First-principles data

crystal; symmetry; case; functional; remark; result
Li₅Tl₂; R3̄m; r2SCAN-relaxed structure; HSE06 + Boltzmann transport with a constant mean free path; "the same calculation in r2SCAN missed its lab check; a component's sign depends on the scattering that is assumed"; "low-field Hall coefficient R0 for H ∥ a at T = 295 K 0.977 ×10⁻¹⁰ m³/C; RH (ordinary, B → 0, B ∥ c, T = 295 K, negative if electron-like) 1.09 ×10⁻¹⁰ m³/C; ordinary Hall effect (OHE) coefficient averaged over orientations at 295 K (weak field, negative for electrons) 1.02 ×10⁻¹⁰ m³/C"
InMe3 adsorbed on Ir(111), with a quarter layer of O in fcc hollows (2×2); -; undissociated, 0.98 molecules/nm²; r2SCAN+rVV10; at best metastable, as a reacted form is lower in r2SCAN+rVV10; "surface deformation energy 0.01 eV; ΔE_def of the adsorbate 0.20 eV; adsorbate-surface interaction energy relative to the deformed fragments -1.44 eV; nonlocal dispersion contribution to the adsorption energy -0.67 eV"
heavily silicon-doped InP (F-43m, 1.2×10²¹ dopant atoms/cm³ on 6.25% of the indium sites); -; without spin-orbit coupling, r2SCAN+rVV10 cell size and shape kept as before doping, periodically spaced neutral dopants; TASK on r2SCAN geometries; the same calculation in HSE06 missed its lab check; calculated Eg(doped) − Eg(undoped), taken between host-like band edges -0.117 eV
B at the symmetric tilt GB in hcp Ru with boundary plane (112̄3) and tilt axis [11̄00]; -; interstitial dopant, areal concentration 1.21×10¹⁸ m⁻²; LAK + Landauer transport; "the same calculation in r2SCAN missed its lab check on pure metals' clean boundaries; may not be converged"; "solute-induced increase in specific grain boundary resistance 0.007 fΩ m²; areal resistance 0.664 fΩ m²; average reflection probability R 53.7 %; ballistic Landauer conductance per unit area 0.8096 ×10¹⁵ S/m²"